First-principles data

r2SCAN+rVV10 predicts that trimethylgallium adsorbed on clean NiO(100) (adsorbed without dissociation, 0.73/nm²) (remark: no Hubbard U) has a shortest bond length between an Ga atom of the adsorbate and an Ni atom of the surface of 2.69 Å, a shortest bond length between an C atom of the adsorbate and an Ni atom of the surface of 2.40 Å, a shortest bond length between an Ga atom of the adsorbate and an O atom of the surface of 2.02 Å, a largest change in gallium-carbon bond length on adsorption of 0.079 Å and a largest change in carbon-hydrogen bond length on adsorption of 0.013 Å.